Simulation summary

Zr2FeIr2CoGa2 in P-4m2 by DFT-HSE06 → magnetization M 0.1 μB per atom
Pb2GeHgTe4 in Cmmm by TM → DOS near EF (about ±0.2 eV) 0.336 states/eV per atom
MoOs3 in Pmmn, +1.5% biaxial strain in the (100) plane by r2SCAN+SOC → DOS near EF (about ±0.2 eV) 0.735 states/eV per atom, elastic strain energy 14.26 meV atom⁻¹, average of the two in-plane principal stresses (tension taken as positive) 10.21 GPa
ScPt6Ga in P4/mmm by SevenNet-l3i5 (machine-learned potential) (remark: without LO-TO splitting) → highest-frequency Γ mode without LO–TO splitting 237 1/cm